{"compound": "O at the Σ3 (112)[1-10] symmetric tilt grain boundary in fcc Cu", "system": "one solute atom per 0.63 nm²", "method": "r2SCAN meta-GGA", "remark": "this method missed its lab check", "ΔE_seg for the lowest-energy segregation site, bulk Cu interstitial reference (negative = attractive) [eV]": -0.76}